RPBE gives LaCeCu<sub>2</sub>Sn<sub>2</sub> (P-6m2) a net magnetic moment μ of 0.15 μ_B/atom.